Calculations on Ca on Mo's site in Mo3Si [Pm-3n] with r²SCAN (remark: not checked against measurements) yield a solution energy (against bulk Ca and bulk Mo) of 2.90 eV.
Calculations on carborundum [F4̄3m] (under [211] uniaxial tensile stress) with r²SCAN yield a true tensile stress (at 15% tensile strain) of 50.4 GPa, a true tensile stress (at 17.5% tensile strain) of 50.9 GPa, a true tensile stress (at 18.8% tensile strain) of 50.1 GPa and a true tensile stress (at 20% tensile strain) of 47.4 GPa.
With LDA on PBEsol geometries, we obtain for random substitution of nickel by fluorine in nickel monoaluminide [Pm3̄m] (Ni-site fraction 12%, overall site fraction 6.1/100) (remark: many defects may have changed form on relaxing) a density of states at the Fermi level of 0.36 states/(eV atom).
With rev-vdW-DF2, we obtain for Ga(CH3)3 on bare Re(0001) (adsorbed without dissociation, 0.95/nm²) (remark: at best metastable, as a reacted form is lower in r2SCAN+rVV10) a shortest bond from adsorbate Ga to surface Re of 2.71 Å.
With TASK, we obtain for substitutional B on the Si site near the Si(001) surface covered with Si₄O₅N₂ (site with 1 N and 3 O neighbors in amorphous Si₄O₅N₂, 1.5 Å away from interface 2) (remark: one site in one model; shallow levels aren't counted) a stable charge across the gap of Si of -1 e.
Calculations on the transition state for diffusion of O into the Co/Si-terminated CoSi2(110) surface (the most weakly bound atom of an adsorbed layer of 9.9 O atoms/nm² (8 per cell), with the others left on the surface, between its most stable site up to 2.15 Å deep and that 2.15 to 4.3 Å deep) with rev-vdW-DF2 yield a vibrational frequency of O in the fixed host (lower of two modes across the path) of 374 cm⁻¹ and a vibrational frequency of O in the fixed host (higher of two modes across the path) of 669 cm⁻¹.
With PBEsol on HSE06 geometries, we obtain for the Mo–Al complex (Mo(In)–Al(In)) in bixbyite diindium trioxide (charge +2, spin 1/2, on the In site with 6 O at a mean 2.18 Å and the In site with 6 O at a mean 2.19 Å, about C1 symmetry, nucleus: Mo with 6 O at 1.81 to 2.24 Å, part of the defect and with the most spin) a net spin on the atom (in its Voronoi cell) of 0.652 electrons.
With HSE06 on r2SCAN+rVV10 geometries, we obtain for AgScP₂Se₆ monolayer, CuInP₂S₆ structure type (P↑, relaxed from a polar initial configuration) (remark: not checked against measurements; it has no polar well) a valence band maximum relative to the vacuum above (at M) of -6.311 eV and a conduction band minimum relative to the vacuum above (at K) of -3.743 eV.
Calculations on the recoil ejection of AlH from the surface of (111)-oriented aluminum with 4.8 × 10¹⁴ hydrogen atoms/cm² added to its bare surface (kick along the outward normal to the group AlH as a whole, which has 3 Al-Al and 2 Al-H bonds to the surface and whose Al lies 1.49 Å below the highest atom, 0.83 nm² cell at 0 K, one trajectory after a recoil of 1.689 eV, the departing fragment being the kicked atoms with any ligands that hung on them, less any that have broken away) with r2SCAN molecular dynamics yield a rise of the departing fragment (at 16.19 fs) of 0.51 Å, a rise of the departing fragment (at 40.39 fs) of 1.03 Å, a rise of the departing fragment (at 79.67 fs) of 1.51 Å and a rise of the departing fragment (at 148.91 fs) of 2.00 Å.
Calculations on an isolated [0001] nanowire with a diameter of 0.62 nm, made of Pt₂Al₃ [P3̄m1] (10 atoms per unit cell, composition Al₆Pt₄, T = 300 K, transport along the wire axis) with r²SCAN (remark: not checked against measurements) yield a ballistic conductance (Fermi level shifted by -0.2 eV) of 2.03 G₀, a ballistic conductance (Fermi level shifted by -0.1 eV) of 1.20 G₀, a ballistic conductance (Fermi level shifted by +0.1 eV) of 0.523 G₀ and a ballistic conductance (Fermi level shifted by +0.2 eV) of 1.10 G₀.
Calculations on the silylation channel of the gas-phase VCl₄ + Si₂Cl₆ reaction leading to V(SiCl₃)Cl₃ + SiCl₄ with ωB97X-D3(BJ) yield an activation entropy at 298 K and 1 bar (from separated reactants, doublet path) of -190.1 J/(mol K) and a zero-point contribution to the activation enthalpy (from separated reactants, doublet path) of 2.4 kJ/mol.
Calculations on an O atom (of a hydroxyl; neighbours Zn at 2.00 Å (which has 4 O), Zn at 2.06 Å (4 O), Zn at 2.11 Å (4 O); H at 0.987 Å; 0.99 Å from the defect) at interstitial H (charge +1; as a hydroxyl; nearest metals Zn at 2.4 Å, Zn at 2.4 Å, Zn at 2.7 Å, In at 2.8 Å and Ga at 2.9 Å) in amorphous InGaZnO4 of low density (5.24 g/cm³) with LAK ΔSCF on r2SCAN geometries (remark: a learned potential made the glass; includes a lasting rearrangement of the glass; without the cell's charged background, about 0.2 eV higher per unit of positive charge) yield a core-level O 1s binding-energy shift (relative to its element's mean in the defect-free film) of 1.00 eV.